Within r2SCAN ΔSCF on r2SCAN+rVV10 geometries, a C atom (in C12H33HfN4; bonded to 3 H and C; one of 4 alike) of reacted Hf(NEtMe)4 (turned into C12H33HfN4 (with H from the slab, on O)) on hydroxylated bixbyite In2O3(111), with 3.4 bridging OH per nm² (coverage 0.56 per nm²) (remark: not checked against measurements; other products may be lower) is found to have a C 1s core-level shift vs. C bound to 3 H and another C in gas-phase TEMAH of -0.68 eV, an initial-state contribution to the C 1s core-level shift relative to C bonded to 3 H and C in gaseous Hf(NEtMe)4 of 0.28 eV and a C 1s CLS final-state contribution (ref. C bonded to 3 H and C, gaseous Hf(NEtMe)4) of -0.96 eV.